## reduced-density amorphous InGaZnO₄ (ρ = 4.75 g cm⁻³), O atom (bonded to 2 In and 1 Ga; 3.69 Å from the defect) at an O vacancy holding one H (charge +1; as H on metal; the missing O was bonded to 3 In; nearest metals In at 1.9 Å, In at 2.1 Å, In at 2.1 Å, Zn at 3.2 Å and Zn at 3.4 Å)
r²SCAN results
remark: not checked against measurements; a learned potential made the glass; without the cell's charged background, about 0.2 eV higher per unit of positive charge; with the core hole its sign may differ
initial-state O 1s core-level shift (CLS) from the mean O binding energy in the defect-free film: -0.09 eV
O 1s binding energy shift without final-state effects, relative to the same atom in the absence of the defect: 0.35 eV